AlN, pair made of Zn replacing Al and Zr replacing Al, charge 0, atom: Zr with 4 N at 2.01 to 2.05 Å, part of the defect / DFT (r2SCAN) / ground-state partial charge on zirconium from Bader analysis 2.27 e
In-Ga-Zn oxide (amorphous, 3:2:1 metal atomic ratio), In atom (neighbours O at 2.05, 2.16, 2.19, 2.21, 2.36 and 2.60 Å; nearest metal Zn at 3.18 Å; 4.51 Å from the defect) at an O vacancy with one H 3.1 Å away (charge 0; as H on metal; the missing O was bonded to 2 In and 2 Ga; the metals nearest to the vacant site are Zn at 2.2 Å, In at 2.2 Å, In at 2.3 Å, In at 2.5 Å and Ga at 3.6 Å) / LAK on r²SCAN geometries (remark: a learned potential made the glass; it may ionize in a larger cell; this form is never the stable one in HSE06) / atomic s spin population ρ<sub>s</sub> in the PAW sphere 0.010 electrons / n<sub>p</sub>↑ − n<sub>p</sub>↓ within the atomic PAW sphere 0.002 electrons / net spin of d character in the atom's projector augmented-wave sphere 0.000 electrons
ordered Hf<sub>0.5</sub>Zr<sub>0.5</sub>O<sub>2</sub> (Pc, monoclinic), pair made of W replacing Hf and a vacant O site, polar orthorhombic phase, Hf and Zr in alternate (001) planes, charge +3, spin 1/2, on the O site with 2 Hf and 2 Zr at a mean 2.19 Å, about C1 symmetry, nucleus: W with 6 O at 1.81 to 2.13 Å, part of the defect and with the most spin / PBEsol on HSE06 geometries (remark: transition-metal guests' couplings missed their lab check; the orbital term is left out, and may be large; the isotropic part lacks core polarization) / b(¹⁸³W) (hyperfine tensor with A∥ = a + 2b) -31.7 MHz
non-crystalline MgSiO<sub>3</sub>, one N2 molecule, at one cell's bottleneck, in a ring of 3 Mg, 3 Si and 6 O atoms, centred 1.86 Å from the nearest atom of the undisturbed glass, closest contact N to O 2.41 Å / r²SCAN+rVV10 (remark: a learned potential made the glass; bonds of the glass change; one of the path's saddles is unconfirmed, so the barrier may be too low; a lower path may be missing) / site-to-site jump distance across the barrier 3.3 Å / maximum displacement of any glass atom between the initial and final states of the hop 2.3 Å / barrier height of that single hop above the higher of its two minima, at coarser numerical settings 0.60 eV / E<sub>m</sub> of that single hop from its lower-energy site (coarser settings) 2.07 eV